DFT results

Th3Si(110) slab [Pm-3m]; DFT-PBE; work function: 2.87 eV
dinickel boride(112) slab [I4/mcm], no spin; r2SCAN+rVV10; work function: 4.95 eV
BaAu(010) slab [Cmcm]; DFT-PBE; work function: 2.12 eV
WAl12 [Im-3], (111) surface; DFT (r2SCAN); work function: 4.36 eV